## NiV2F12 in R-3
r2SCAN+U+rVV10 results
density: 3.65 g/cc
energy relative to the most stable decomposition products: -20 meV/atom

## dicalcium ferrite in Pbam, orthorhombic
r2SCAN+U results
bulk modulus B$_{0}$: 129 GPa

## Ti$_{4}$Al$_{2}$Bi in P4/nmm, tetragonal, (0 0 1)-oriented surface
r2SCAN results
electron work function: 3.46 eV

## ZnSnP2 in R3m, (0001) surface
r2SCAN+rVV10 results
remark: may be polar
surface formation energy: 0.58 J m⁻²

## NaNdS$_{2}$ in R$\bar{3}$m, rhombohedral
r2SCAN+rVV10 results
bulk modulus B$_{0}$: 47 GPa

## BaAgCuSiSe$_{4}$ in I$\bar{4}$, tetragonal, (1 0 0)-oriented surface, slab: large
the study of adsorption in HSE06 (starting from r2SCAN's structures) results
CO adsorption energy (HSE06): -0.34 eV

## Mg$_{4}$TiN$_{4}$ in P$\bar{1}$, triclinic
r2SCANh results
volume per atom: 11.8 Å3/atom

## L12 NbRh$_{3}$
r2SCAN results
formation energy per atom: -0.57 eV/atom

## Ti$_{8}$N$_{8}$H in F$\bar{4}$3m, cubic, NSP calculation
r2SCAN results
volume per atom: 9.1 Å3/atom

## Na$_{2}$Ni$_{7}$O$_{14}$ in P$\bar{1}$, triclinic
r2SCAN+U results
largest local moment: 0.92 Bohr magnetons

## Ta$_{3}$VN$_{4}$ in P$\bar{6}$m2, hexagonal
r2SCAN results
density: 13.14 g/cc
cohesive energy (E$_{coh}$): 7.26 eV/atom
density of states at the Fermi energy: 0.049 per eV per atom

## Sc3RhO6 in R-3
r2SCAN results
density: 4.77 g/cc
energy relative to the most stable decomposition products: 5 meV/atom
cohesive energy (E$_{coh}$): 6.57 eV/atom

## Mg$_{3}$GeS$_{4}$ in Pm$\bar{3}$m, cubic
r2SCAN+rVV10 results
bulk modulus B$_{0}$: 79 GPa

## CsCu$_{2}$NbSe$_{2}$S$_{2}$ in P$\bar{4}$, tetragonal
HSE06 results
theoretical smallest valence-to-conduction band separation at the same k-point: 2.65 eV

## Pr$_{3}$RhTe$_{4}$ in I$\bar{4}$2d, tetragonal, (1 0 0)-oriented surface
r2SCAN+rVV10 results
surface formation energy: 0.87 J m⁻²

## Ge2Si in P42/ncm
r2SCAN+rVV10 results
formation energy per atom: 0.06 eV/atom

## NaLiRh$_{5}$Au$_{5}$In$_{20}$ in Cm, monoclinic
r2SCAN results
shear modulus: 29 GPa
elastic modulus: 78 GPa

## La3AuN in Pnma
r2SCAN results
bulk modulus B$_{0}$: 75 GPa

## Gd5Rh11 in F-43m, (110) surface
r2SCAN results
surface formation energy: 1.85 J m⁻²

## BaGdCo3B3F in P4/nmm
r2SCAN results
volume per atom: 13.6 Å3/atom

## Al$_{2}$Ge$_{2}$TeO$_{10}$ in P4$_{2}$/mnm, tetragonal, (1 0 1)-oriented surface
r2SCAN+rVV10 results
remark: about 1.0 eV more on a face of like energy
ionisation potential from a semi-local functional: 7.87 eV
semi-local DFT electron affinity (EA): 5.32 eV

## Rb$_{7}$InBr$_{4}$F$_{4}$ in R3m, rhombohedral
r2SCAN results
density: 3.77 g/cc
energy relative to the most stable decomposition products: 98 meV/atom
cohesive energy (E$_{coh}$): 3.26 eV/atom

## Hf$_{7}$TiO$_{16}$ in P$\bar{1}$, triclinic
r2SCAN results
formation energy per atom: -3.73 eV/atom

## pentatitanium trisilicide in P6$_{3}$/mcm, hexagonal, (10$\bar{1}$0)-oriented surface
PBEsol results
surface formation energy: 2.52 J m⁻²

## Ga$_{2}$SiO$_{4}$ in Pna2$_{1}$, orthorhombic
HSE06 results
theoretical smallest valence-to-conduction band separation at the same k-point: 3.66 eV
theoretical E$_{g}$ (with SOC): 3.41 eV

## K$_{2}$HgAs$_{6}$O$_{15}$ in P3, trigonal
HSE06 results
theoretical E$_{gap}$: 3.27 eV

## NaSr$_{2}$YOs$_{4}$Si$_{4}$ in P4/mmm, tetragonal
r2SCAN results
volume per atom: 22.1 Å3/atom

## BaCuSi in C2/m, monoclinic, (1 3 0)-oriented surface
r2SCAN results
electron work function: 2.86 eV

## HoRu2B2 in Fddd
r2SCAN results
density: 9.13 g/cc
energy relative to the most stable decomposition products: -31 meV/atom
density of states at the Fermi energy: 0.25 per eV per atom

## CdP$_{2}$H in C2/c, monoclinic
r2SCAN results
density: 4.08 g/cc
energy relative to the most stable decomposition products: 51 meV/atom
cohesive energy (E$_{coh}$): 2.65 eV/atom

## La5YSc4Al5SiO23N in C2
HSE06 results
theoretical E$_{gap}$: 3.61 eV

## chalcostibite copper antimony disulphide, scheme: MBD-FI, parts: layers
HSE06 without dispersion (on r2SCAN+D4's structures) results
exfoliation energy (HSE06, no vdW correction): 24.6 meV Å⁻²